DFT results

(1-ethyl-1,4-cyclohexadiene)(ethylbenzene)ruthenium adsorbed on AlN(0001) with 3/4 ML NH₂ and 1/4 ML NH₃ on the top-layer Al atoms (1.00 nm² surface unit cell) was studied in transition-state theory on optB88-vdW//r²SCAN+rVV10 (remark: not checked against measurements; crowded by its periodic images; the polar slab has an unscreened field), where its Arrhenius activation energy for molecular desorption (250 °C) equals 1.07 eV, its log10 of the rate constant for non-dissociative desorption in s⁻¹ at 150 °C equals 5.5, its log10 of the rate constant for non-dissociative desorption in s⁻¹ at 250 °C equals 7.9, its log10 of the rate constant for non-dissociative desorption in s⁻¹ at 350 °C equals 9.6 and its log10 of the rate constant for non-dissociative desorption in s⁻¹ at 450 °C equals 10.7. Within transition-state theory on optB88-vdW//r²SCAN+rVV10, MoO2Cl2 adsorbed on a full inhibitor layer of butyltrihydroxysilane (bound by Si(nBu)(OH)3 → SiC4H11O3* + ½ H2; 5.6 per nm²), less one molecule per cell, on bare TiN(100) (1.78 nm² cell) (remark: not checked against measurements; it binds more strongly between the inhibitors; with estimated vibrations) is found to have an Arrhenius activation energy for molecular desorption (400 °C) of 0.96 eV, a log10 of the rate constant for non-dissociative desorption in s⁻¹ at 250 °C of 9.8, a log10 of the rate constant for non-dissociative desorption in s⁻¹ at 400 °C of 11.9 and a log10 of the rate constant for non-dissociative desorption in s⁻¹ at 550 °C of 13.2. Within transition-state theory on r²SCAN+rVV10, MoCl5 adsorbed on low-cristobalite SiO₂(101) carrying 4.9 single (non-geminal) silanols per nm² (1.63 nm² surface unit cell) (remark: not checked against measurements; includes a surface proton's move) is found to have an Arrhenius activation energy for molecular desorption (250 °C) of 1.03 eV, a log₁₀ of the Arrhenius prefactor for desorption of the intact molecule, in s⁻¹, at 250 °C of 18.7, a log10 of the rate constant for non-dissociative desorption in s⁻¹ at 150 °C of 6.5, a log10 of the rate constant for non-dissociative desorption in s⁻¹ at 250 °C of 8.8, a log10 of the rate constant for non-dissociative desorption in s⁻¹ at 350 °C of 10.4 and a log10 of the rate constant for non-dissociative desorption in s⁻¹ at 450 °C of 11.5. Within transition-state theory on r²SCAN+rVV10, MoCl5 adsorbed on a full inhibitor layer of 1,2-ethanedithiol (bound by ethanedithiol + NH2* → C2H5S2* + NH3; 3.4 per nm²) on amorphous Si₃N₄, surface groups: 4.3 NH₂/nm² + 4.3 NH/nm² (1.16 nm² surface unit cell) (remark: not checked against measurements; one patch of a glass that a learned potential made; the reference layer relaxed to a lower form; the slab has a lower form; with estimated vibrations) is found to have an Arrhenius activation energy for molecular desorption (400 °C) of 1.01 eV, a log₁₀ of the Arrhenius prefactor for desorption of the intact molecule, in s⁻¹, at 400 °C of 17.7, a log10 of the rate constant for non-dissociative desorption in s⁻¹ at 250 °C of 8.0, a log10 of the rate constant for non-dissociative desorption in s⁻¹ at 400 °C of 10.1 and a log10 of the rate constant for non-dissociative desorption in s⁻¹ at 550 °C of 11.5. Within transition-state theory on rev-vdW-DF2//r²SCAN+rVV10, MoCl5 adsorbed on a full inhibitor layer of butanethiol (bound by BuSH → C4H9S* + ½ H2; 5.9 per nm²), less one molecule per cell, on bare Mo(110) surface (1.54 nm² surface unit cell) (remark: not checked against measurements; it binds more strongly between the inhibitors; the adsorbed precursor is ionized, so this holds only at about one per cell; with estimated vibrations) is found to have an Arrhenius activation energy for molecular desorption (400 °C) of 1.56 eV, a log10 of the rate constant for non-dissociative desorption in s⁻¹ at 250 °C of 1.8, a log10 of the rate constant for non-dissociative desorption in s⁻¹ at 400 °C of 5.2 and a log10 of the rate constant for non-dissociative desorption in s⁻¹ at 550 °C of 7.3. Within transition-state theory on optB88-vdW//r²SCAN+rVV10, dichlorobis(cyclopentadienyl)hafnium adsorbed on a full inhibitor layer of butanethiol (bound by BuSH → C4H9* + S* + ½ H2; 2.7 per nm²), less one molecule per cell, on bare W(110) (1.48 nm² cell) (remark: not checked against measurements; the inhibitors move aside, over an unknown barrier; with estimated vibrations) is found to have an Arrhenius activation energy for molecular desorption (250 °C) of 1.19 eV, a log10 of the rate constant for non-dissociative desorption in s⁻¹ at 150 °C of 4.5, a log10 of the rate constant for non-dissociative desorption in s⁻¹ at 250 °C of 7.3 and a log10 of the rate constant for non-dissociative desorption in s⁻¹ at 350 °C of 9.1. Within transition-state theory on ωB97M-V//r²SCAN+rVV10, methoxo(methyl)bis(methylcyclopentadienyl)hafnium adsorbed on a full inhibitor layer of bis(dimethylamino)dimethylsilane (bound by SiMe2(NMe2)2 + H* → SiC4H12N* + C2H7N; 1.7 per nm²), less one molecule per cell, on amorphous HfO2 with 6.7 OH per nm² (1.19 nm² cell) (remark: not checked against measurements; one patch of a glass that a learned potential made; with estimated vibrations) is found to have an Arrhenius activation energy for molecular desorption (250 °C) of 1.44 eV, a log10 of the rate constant for non-dissociative desorption in s⁻¹ at 150 °C of 1.6, a log10 of the rate constant for non-dissociative desorption in s⁻¹ at 250 °C of 4.9 and a log10 of the rate constant for non-dissociative desorption in s⁻¹ at 350 °C of 7.1. Bis(ethylcyclopentadienyl)ruthenium adsorbed on a full inhibitor layer of acetylacetone (enol) (bound by Hacac + OH* → C5H7O2* + H2O; 3.0 per nm²) on hydroxylated m-ZrO₂(-111) with 4.5 × 10¹⁴ bridging OH/cm² (1.33 nm² surface unit cell) was studied in transition-state theory on r²SCAN+rVV10 (remark: not checked against measurements; with estimated vibrations), where its Arrhenius activation energy for molecular desorption (250 °C) equals 0.59 eV, its log₁₀ of the Arrhenius prefactor for desorption of the intact molecule, in s⁻¹, at 250 °C equals 18.2, its log10 of the rate constant for non-dissociative desorption in s⁻¹ at 150 °C equals 11.1 and its log10 of the rate constant for non-dissociative desorption in s⁻¹ at 250 °C equals 12.5. Within transition-state theory on HSE06-D3(BJ)//r²SCAN+rVV10, WCl5 adsorbed on a full inhibitor layer of bis(dimethylamino)dimethylsilane (bound by SiMe2(NMe2)2 + H* → SiC4H12N* + C2H7N; 1.8 per nm²) on a-Al₂O₃ with a surface OH coverage of 7.2 per nm² (1.11 nm² surface unit cell) (remark: not checked against measurements; it binds more strongly between the inhibitors; one patch of a glass that a learned potential made; rates may be too high at low temperature; the slab has a lower form; with estimated vibrations) is found to have an Arrhenius activation energy for molecular desorption (400 °C) of 0.91 eV, a log10 of the rate constant for non-dissociative desorption in s⁻¹ at 250 °C of 9.3, a log10 of the rate constant for non-dissociative desorption in s⁻¹ at 400 °C of 11.3 and a log10 of the rate constant for non-dissociative desorption in s⁻¹ at 550 °C of 12.5. Within transition-state theory on rev-vdW-DF2//r²SCAN+rVV10, MoCl5 adsorbed on a full inhibitor layer of trimethoxy(propyl)silane (bound by Si(nPr)(OMe)3 → SiC6H15O3* + ½ H2; 1.9 per nm²) on bare Ru(0001) surface (1.57 nm² surface unit cell) (remark: not checked against measurements; its electronic state is in doubt; the inhibitors move aside, over an unknown barrier; with estimated vibrations) is found to have an Arrhenius activation energy for molecular desorption (400 °C) of 3.64 eV, a log10 of the rate constant for non-dissociative desorption in s⁻¹ at 250 °C of -16.5, a log10 of the rate constant for non-dissociative desorption in s⁻¹ at 400 °C of -8.6 and a log10 of the rate constant for non-dissociative desorption in s⁻¹ at 550 °C of -3.7. Tetrakis(dimethylamido)hafnium adsorbed on a full inhibitor layer of CF3COOH (bound by CF3COOH → C2O2F3* + ½ H2; 6.1 per nm²) on bare Cu(111) surface (1.48 nm² surface unit cell) was studied in transition-state theory on rev-vdW-DF2//r²SCAN+rVV10 (remark: not checked against measurements; the adsorbed precursor is ionized, so this holds only at about one per cell; with estimated vibrations), where its Arrhenius activation energy for molecular desorption (250 °C) equals 0.84 eV, its log10 of the rate constant for non-dissociative desorption in s⁻¹ at 150 °C equals 9.1, its log10 of the rate constant for non-dissociative desorption in s⁻¹ at 250 °C equals 11.0 and its log10 of the rate constant for non-dissociative desorption in s⁻¹ at 350 °C equals 12.3. Within transition-state theory on ωB97M-V//r²SCAN+rVV10, PCl3 adsorbed on amorphous Si₂N₂O slab bearing NH₂ (1.7 nm⁻²), OH (3.4 nm⁻²) and NH (3.4 nm⁻²) (1.18 nm² surface unit cell) (remark: not checked against measurements; one patch of a glass that a learned potential made; the slab has a lower form) is found to have an Arrhenius activation energy for molecular desorption (250 °C) of 0.46 eV, a log10 of the rate constant for non-dissociative desorption in s⁻¹ at 150 °C of 10.6, a log10 of the rate constant for non-dissociative desorption in s⁻¹ at 250 °C of 11.7, a log10 of the rate constant for non-dissociative desorption in s⁻¹ at 350 °C of 12.4 and a log10 of the rate constant for non-dissociative desorption in s⁻¹ at 450 °C of 12.8. Within transition-state theory on rev-vdW-DF2//r²SCAN+rVV10, tetrakis(dimethylamido)hafnium adsorbed on a full inhibitor layer of bis(dimethylamino)dimethylsilane (bound by SiMe2(NMe2)2 + H* → SiC4H12N* + C2H7N; 1.4 per nm²) on Cu₂O(100) with 5.6 bridging OH/nm² (model of native copper oxide) (1.43 nm² surface unit cell) (remark: not checked against measurements; with estimated vibrations) is found to have an Arrhenius activation energy for molecular desorption (250 °C) of 0.63 eV, a log10 of the rate constant for non-dissociative desorption in s⁻¹ at 150 °C of 11.6 and a log10 of the rate constant for non-dissociative desorption in s⁻¹ at 250 °C of 13.0.